Simulation summary

PBEsol gives tetragonal LiP4Zr3 (No. 139) a density of 4.71 g/cm³ and a states at Fermi level of 0.24 per eV per atom.
r2SCAN predicts that trigonal Na5Nb3O12Ti (No. 143) has a density of 4.15 g/cm³, an energy above competing phases of 53 meV/atom and a cohesive energy of 5.69 eV/atom.
r2SCAN+rVV10 predicts that Bi8GaB23S48 (P1) has a density of 3.38 g/cm³, an energy above competing phases of 30 meV/atom and a cohesive energy of 4.40 eV/atom.
r2SCAN+rVV10 predicts that tetragonal Ca2CuLiSb4 (No. 115) has a density of 5.48 g/cm³, a cohesive energy of 3.32 eV/atom and a states at Fermi level of 0.443 per eV per atom.
r2SCAN predicts that cubic CTh2 (No. 227) has a density of 10.53 g/cm³, an energy above competing phases of 44 meV/atom, a cohesive energy of 6.75 eV/atom and a states at Fermi level of 0.84 per eV per atom.
LDA predicts that hexagonal Hf4SbTe3 (No. 187) has a density of 11.34 g/cm³ and a states at Fermi level of 0.41 per eV per atom.
r2SCAN+rVV10 gives CuBC4N4 (P-43m) a density of 1.91 g/cm³, an energy above competing phases of 516 meV/atom and a cohesive energy of 5.82 eV/atom. Experimentally, it has a density of 1.94 g/cm³ (experimental density, not X-ray).
r2SCAN gives LaBeC5 (Amm2) a density of 4.26 g/cm³, a cohesive energy of 6.53 eV/atom and a states at Fermi level of 0.238 per eV per atom.
PBEsol predicts that tetragonal ordered Zr1.5Ti0.5Sb (No. 115) has a density of 7.47 g/cm³ and a states at Fermi level of 0.56 per eV per atom.
r2SCAN+rVV10 predicts that LiCuTe2 (Pmm2) has a density of 5.78 g/cm³, an energy above competing phases of 136 meV/atom, a cohesive energy of 3.03 eV/atom and a states at Fermi level of 0.44 per eV per atom.
r2SCAN gives tetragonal GeScZr (No. 139) a density of 5.62 g/cm³, a cohesive energy of 5.26 eV/atom and a states at Fermi level of 0.865 per eV per atom.
r2SCAN gives cubic BIn2Pd6 (No. 225) a density of 10.71 g/cm³, an energy above competing phases of -60 meV/atom, a cohesive energy of 4.48 eV/atom and a states at Fermi level of 0.38 per eV per atom.
r2SCAN gives trigonal Al2Ge2Mg (No. 164) a density of 3.78 g/cm³, an energy above competing phases of -25 meV/atom, a cohesive energy of 3.46 eV/atom and a states at Fermi level of 0.09 per eV per atom.
r2SCAN+rVV10 gives trigonal Ca2MgP2 (No. 156) a density of 2.30 g/cm³ and a cohesive energy of 3.86 eV/atom.
r2SCAN+rVV10 gives rhombohedral F12IK3P2 (No. 167) a density of 3.00 g/cm³, an energy above competing phases of 21 meV/atom and a cohesive energy of 4.11 eV/atom.
r2SCAN+rVV10 gives orthorhombic AuNaSe (No. 67) a density of 6.48 g/cm³, an energy above competing phases of 31 meV/atom and a cohesive energy of 3.21 eV/atom.
r2SCAN predicts that monoclinic F7GeKSr (No. 5) has a density of 3.56 g/cm³, an energy above competing phases of 34 meV/atom and a cohesive energy of 4.55 eV/atom.
r2SCAN gives tetragonal Al2Ga2K (No. 139) a density of 3.64 g/cm³, an energy above competing phases of -13 meV/atom, a cohesive energy of 2.89 eV/atom and a states at Fermi level of 0.22 per eV per atom.
r2SCAN gives tetragonal Ag2LaSn2 (No. 139) a density of 7.97 g/cm³, an energy above competing phases of 0 meV/atom, a cohesive energy of 3.71 eV/atom and a states at Fermi level of 0.25 per eV per atom.
r2SCAN+rVV10 predicts that orthorhombic H2O (No. 72) has a density of 1.31 g/cm³ and a cohesive energy of 3.49 eV/atom. In the lab, H2O (ice Ih, P63/mmc) shows a density of 0.92 g/cm³ (273 K). In the lab, H2O (ice, P63/mmc) shows a cohesive energy of 977.22 kJ/mol (270 K, enthalpy of atomisation from thermochemical data).
r2SCAN+rVV10 predicts that monoclinic O6SiTh2 (No. 5) has a density of 8.09 g/cm³, an energy above competing phases of 111 meV/atom and a cohesive energy of 7.62 eV/atom.
r2SCAN predicts that orthorhombic Mg2Sr2Zn (No. 71) has a density of 2.99 g/cm³, an energy above competing phases of 86 meV/atom, a cohesive energy of 1.76 eV/atom and a states at Fermi level of 0.73 per eV per atom.
r2SCAN gives cubic ordered CsMg0.5Hg0.5Br3 (No. 225) a density of 4.85 g/cm³, an energy above competing phases of 46 meV/atom and a cohesive energy of 2.66 eV/atom.
r2SCAN predicts that LuTcMn2B2 (Cmmm) has a density of 8.78 g/cm³, an energy above competing phases of 90 meV/atom, a cohesive energy of 5.27 eV/atom and a states at Fermi level of 0.40 per eV per atom.